First-principles data

crystal & space group & system & method & PAW-sphere p spin population of the atom [electrons] \\
\hline
cubic Y2O3 & Ia-3 & Hf on Y's site next to N on O's site, charge +1, spin 1/2, on the Y site with 6 O at a mean 2.28 Å, about C1 symmetry, nucleus: O with 1 Hf at 2.11 Å and 3 Y at 2.36 to 2.38 Å, 2.77 Å from the atom with the most spin & HSE & 0.042 \\